With r2SCAN, we obtain for arsenic(III) oxide (As2O3) (space group P-42_1c) a bulk modulus of 14 GPa. In experiments on As2O3 (amorphous), the bulk modulus is 10.9 GPa.
Calculations on CHP5O3 (space group Cc) with rVV10 yield a bulk modulus of 35 GPa.
With PET-OMat-S (machine-learned potential), we obtain for ZnPt4Cr (space group P4/mmm) (remark: not the ground state) a bulk modulus of 198 GPa.
With r2SCAN, we obtain for Hf4Sb2AsP (space group P-3m1) a bulk modulus of 124 GPa.
Calculations on CuRu2Ti3 (space group I4/mmm) (I4/mmm order with 67% unlike pairs) with PET-OMAD-S (machine-learned potential) yield a bulk modulus of 178 GPa.
With PBEsol, we obtain for SrLi2O2 (space group P-3m1) a bulk modulus of 84 GPa.
With PBEsol, we obtain for Sc4ZrZn5 (space group P4/mmm) a bulk modulus of 89 GPa.
With PBEsol, we obtain for KTO (KTaO3) (space group R-3) a bulk modulus of 80 GPa. When KTaO3 (cubic perovskite, Pm-3m) is measured, the bulk modulus is 235 GPa (adiabatic).